an isolated slab with 5 metal-atom layers built from bulk ferroelectric Pca21 HfO2 in the (111) orientation (polar along c, each face carrying 4 × 2 F in place of 4 O per 45 Å²) was studied in r2SCAN+rVV10 (remark: not checked against measurements; the k-mesh can miss a band edge), where its depth of the bulk conduction band minimum below the vacuum level of the positive polar face equals 3.64 eV and its electron affinity E_vac − EC (bulk EC, surface with negative bound polarization charge) equals 5.02 eV. Within RPBE-D3//r2SCAN+rVV10, trifluoroacetylacetone (enol) adsorbed on α-cristobalite SiO2(101) with 2.4 OSiMe3 and 2.4 OH per nm² (coverage 0.61 per nm², reacted: C6H8O2F3 (with CH3 from the surface, on Si), 1 O-H bond opened and 1 O-H bond formed) (remark: not checked against measurements; one of several forms of this termination; other products may be lower) is found to have an adsorption energy of the reacted state relative to the gas-phase molecule (negative if exothermic) of -1.14 eV. Within r2SCAN ΔSCF, a Ga atom (with a share of the trapped electrons; neighbours O at 1.88, 1.90 and 1.99 Å; nearest metal Ga at 2.40 Å; 3.27 Å from the defect) at an O vacancy holding one H (charge -1; as H on metal; the missing O was bonded to 3 Ga; nearest metals Ga at 1.9 Å, Ga at 1.9 Å, Ga at 2.3 Å, Zn at 3.2 Å and Ga at 3.3 Å) in amorphous gallium-zinc oxide (2:1 Ga:Zn) (remark: not checked against measurements; a learned potential made the glass; metals trap two of the electrons, and in HSE06 such forms are almost never as stable as charge +1; without the cell's charged background, about 0.2 eV higher per unit of positive charge) is found to have a Ga 2p BE shift vs. mean Ga BE of the defect-free film of -0.61 eV. Within transition-state theory on r2SCAN+rVV10, one CH4 molecule in amorphous SiBCN with 8% H (modelled as Si28B24N54C8H10) (at one cell's bottleneck, in a ring of 7 Si, 2 B and 9 N atoms, centred 1.58 Å from the nearest atom of the undisturbed glass, closest contact H to H 1.57 Å) (remark: not checked against measurements; the glass is a bond-switching model; may hold only below about 10^5 Pa; for the intact gas, which may also react with the glass; uncertain by an order of magnitude or more; a real film may be far more permeable) is found to have a log10 P at 25 °C for that cell (dilute-gas permeability P in mol/(m·s·Pa)) of -29.5. Within CCSD(T)//ωB97X-D3(BJ), the gas-phase dissociative electron attachment e⁻ + GeFI3 → GeFI2⁻ + I (remark: not checked against measurements) is found to have a thermodynamic threshold (T = 0 K) of -1.38 eV. Within RPBE-D3(0) on r2SCAN+rVV10 geometries, one He atom on free-standing monolayer 1H-WS2 with two S vacancies, one in each face and as close as they can be (remark: r2SCAN+rVV10 missed its lab check on the few such cases measured; bonds of the sheet break open; partly strain, at r2SCAN+rVV10's lattice constant) is found to have a permeation transition-state energy relative to the gas phase of 4.93 eV and a translocation barrier measured from the physisorption minimum of 4.97 eV. An O atom (bonded to 4 Zn at 1.95 to 2.02 Å) in melt-quenched amorphous InGaZnO4 (quench rate 270 K/ps) (no defects, quench #3) was studied in LAK on r2SCAN geometries (remark: such values missed their lab check; a learned potential made the glass), where its ¹⁷O NMR quadrupolar coupling parameter C_Q equals 2.00 MHz. F migration by the interstitial mechanism in Pt (Fm-3m) was studied in PBEsol + harmonic transition-state theory on rescaled r2SCAN geometries and vibrations (remark: not checked against measurements; run without spin, though r2SCAN would give the crystal moments; most of the impurity would be trapped at vacancies, so a measured diffusivity would be lower), where its log10 of the diffusion coefficient in m²/s at 100 °C equals -16.1, its log10 of the diffusion coefficient in m²/s at 400 °C equals -11.7, its log10 of the diffusion coefficient in m²/s at 800 °C equals -9.7, its Arrhenius activation energy Ea of diffusion at 400 °C equals 0.73 eV and its log10 D0 (D0 in m²/s, T = 400 °C) equals -6.3. a free-standing wurtzite (P6_3mc) GaN(0001) slab with 10 cation layers (2×2 supercell, 3 OH⁻ adsorbed on the positive surface and as many H⁺ on the negative surface per 35 Å² cell) was studied in r2SCAN+rVV10 (remark: not checked against measurements; sensitive to the arrangement of H), where its E_vac(P+ face) − E_vac(P− face) equals 3.08 eV. the first TS of the aqueous Si(OH)3-OSiH3 + H3PO4 reaction (Si-O bond breaking, cluster model of SiO2) (3 further explicit waters, etchant at 1 mol/L, associative path; at this point: Si-O forms) was studied in B3LYP-D4/C-PCM, where its Si–O(leaving group) distance equals 1.667 Å, its imaginary frequency magnitude equals 121 cm⁻¹, its length of the forming Si–O bond equals 2.229 Å and its bond angle between the attacking and departing groups equals 179 °. Within DFT (r2SCAN), an O atom (bonded to 3 Ga; 3.56 Å from the defect) at an O vacancy (charge 0; the missing O was bonded to 3 In and 1 Ga; nearest metals In at 1.7 Å, In at 2.0 Å, Ga at 2.2 Å, In at 2.7 Å and Ga at 3.3 Å) in amorphous indium-gallium oxide (2:1 In:Ga) (remark: such values missed their lab check; a learned potential made the glass; includes a lasting rearrangement of the glass) is found to have a ¹⁷O NMR quadrupolar coupling parameter C_Q of 5.65 MHz and an asymmetry parameter η of the electric field gradient tensor of 0.76. Within r2SCAN+rVV10, Hf-doped rutile TiO2 (1 Hf replacing Ti in 8 formula units) (biaxially strained (110) film, ε = 0%, space group C2/m) (remark: not checked against measurements; for one orientation of the dopants) is found to have an effective coordination number (ECN) of hafnium of 6, a maximum hafnium offset with respect to its site in the ideal structure of 0.00 Å and a maximum oxygen offset with respect to its site in the ideal structure of 0.11 Å. An O atom (bonded to 1 Ta at 2.12 Å and 3 Hf at 2.17 to 2.22 Å; 2.0 Å into the amorphous HfO2 from the electrode's outer plane) in a stack of amorphous HfO2 between TaN(001) electrodes was studied in r2SCAN ΔSCF (remark: atoms' shifts narrowly missed their lab check; one small model of the interface; the oxide's binding energies are probably too high), where its O 1s binding energy relative to the Fermi level, calibrated to one measured line equals 531.63 eV. Within RPBE//rev-vdW-DF2, adsorbed Ru(CH3C(CH2)C(CH2)CH2)(CO)3 on the (10-15) surface of ruthenium (remark: the same calculation in rev-vdW-DF2 missed its lab check; some starts fell apart, so it may be short-lived) is found to have an E_form using solid Ru and CH4, H2O and H2 gases as references of 11.03 eV. a two-atom system of uncharged Ne and Cl in free space (lowest-lying state found, taken as positive with the positive pole at Cl) was studied in scalar-relativistic r2SCAN, where its electric dipole moment at an internuclear distance of 0.125 Å equals 2.46 D, its electric dipole moment at an internuclear distance of 0.15 Å equals 1.98 D, its electric dipole moment at an internuclear distance of 0.2 Å equals 1.42 D, its electric dipole moment at an internuclear distance of 0.25 Å equals 1.19 D, its electric dipole moment at an internuclear distance of 0.3 Å equals 1.09 D and its electric dipole moment at an internuclear distance of 0.35 Å equals 1.86 D. CH3C(O)NCH2 adsorbed on Ni(111) was studied in detailed balance with unit sticking on r2SCAN+rVV10//rev-vdW-DF2 (remark: the same calculation in rev-vdW-DF2 missed its lab check on binding energies), where its desorption rate constant at 200 °C, log10(k/s⁻¹) equals -8.5, its desorption rate constant at 300 °C, log10(k/s⁻¹) equals -3.7 and its desorption rate constant at 400 °C, log10(k/s⁻¹) equals -0.4.